DFT results

## CdBeTe2 (I-42d)
DFT (r2SCAN) results
high-frequency dielectric constant ε∞ (r2SCAN): 7.36

## tellurobismuthite (bismuth(III) telluride)
DFT (r2SCAN) results
high-frequency dielectric constant ε∞ (r2SCAN): 22.88
experiment: electronic permittivity = 85 (in the basal plane)

## SrYCl5 (C2/c)
DFT (r2SCAN) results
high-frequency dielectric constant ε∞ (r2SCAN): 3.40

## BaZnS2 (Pnma)
DFT (r2SCAN) results
high-frequency dielectric constant ε∞ (r2SCAN): 5.25